DFT results

formula & space group & case & theory & result \\
\hline
CaY$_2$S$_4$ & Pnma & - & HSE06 & ΔE$_f$ -2.33 eV per atom \\
Fe$_8$Co & I4/mmm & (211) surface plane & r²SCAN & workfunction 4.25 eV \\
ZnSnAsP & Cc & - & r2SCAN+rVV10 & bulk elastic modulus 70 GPa \\
Ba3Lu2O6 & Cmce & - & r²SCAN & mean atomic volume 18.0 Å3/atom \\
BeB$_2$C$_2$ & Pmmn & (010) surface plane & DD-RSH-CAM, as a correction to r2SCAN & E$_{vac}$ − E$_{CBM}$ (DD-RSH-CAM) 3.02 eV; DD-RSH-CAM ionization potential of the most stable surface 4.29 eV \\
Ir2MnGa & Fm-3m & - & r²SCAN & mass per unit volume 15.25 g/cm3; energy relative to competing phases -15 meV atom⁻¹; cohesive energy per atom 5.58 eV per atom; electronic DOS g(E$_F$) 0.43 per eV per atom \\
ordered In$_{0.25}$Ga$_{0.75}$N & Cm & Mn substituting for Ga & r2SCAN, against HSE06's band edges & defect donor level below the conduction band edge 1.24 eV; depth of the deepest Mn level 0.94 eV; acceptor ionization energy 1.74 eV \\
Mg$_2$Al$_2$Se$_3$S$_2$ & P$\bar{3}$m1 & - & HSE06 & calculated smallest valence-to-conduction band separation at the same k-point 2.39 eV; calculated E$_g$ (with SOC) 2.25 eV \\